Calculations on InAl3PSb3 in R3m with HSE06 yield a harmonic mean of the directional hole effective masses of 0.210 m₀.
Calculations on orthorhombic Zr2Mo2CN3 in Cmmm with MS-B86bl yield a near-Fermi-level density of states (DOS, window half-width ≈ 0.2 eV) of 0.495 states/eV per atom.